First-principles data

When orthorhombic ordered Na0.25Li0.75H (space group Pmmm) ((100)-plane biaxial strain: -1.5%) is calculated with HSE06@PBE, the calculated VBM–CBM gap is 4.46 eV.
When TaIrCo2 (space group P4/mmm) is calculated with GGA-PBEsol, the K_0 is 298 GPa.
We ran DFT-LDA on rhombohedral MgAl2ZrO6 (space group R32) and found that its V/N is 9.1 Å^3/atom.
When orthorhombic B2NP (space group Pmm2) (at 1.5 gigapascals) is calculated with DFT-LDA, the electron band mass is 0.92 m0.
When rhombohedral ordered Ge0.25Si0.75 (space group R3m) (+4.5% (0001) biaxial strain, out-of-plane dimension fixed) is calculated with GW (G0W0 from PBE), the calculated VBM–CBM gap is 0.68 eV.
When tetragonal ThAl4C4 (space group I4/m) is calculated with PET-OMat-S (machine-learned potential), the G_VRH is 94.35 GPa, the Hill Young's modulus E_H is 235.4 GPa, the stiffness matrix element C11 is 296.4 GPa, the stiffness matrix element C12 is 80.21 GPa, the stiffness matrix element C13 is 72.00 GPa and the stiffness matrix element C33 is 360.7 GPa.
When InBAsSb (space group Pmm2) is calculated with r²SCAN, the V/N is 22.8 Å^3/atom.
When orthorhombic ordered Sn0.375Si0.625 (space group Cmm2) (uniaxial [100] strain of +1%) is calculated with GGA-PBEsol, the maximum first-shell Si–neighbour separation r_max is 2.593 Å and the mean transverse normal strain is -0.230 %.
When Ga2B2N3As (space group Pmm2) (at 2 GPa) is calculated with DFT-LDA, the harmonic mean of the directional hole effective masses is 1.088 m0.
When monoclinic ordered Mg0.5Cd0.25Zn0.25O (space group C2/m) is calculated with MACE-MPA-0 (machine-learned potential), the E_f is -1.99 eV per atom.
When tetragonal caesium lead chloride (space group I4/mcm) is calculated with PET-OMat-S (machine-learned potential), the E_f is -1.71 eV per atom.
When trigonal Sb3B5N8 (space group P3m1) is calculated with SevenNet-l3i5 (machine-learned potential) (remark: doubtful: it includes the strain energy of another functional's geometry), the E_f is 0.18 eV per atom.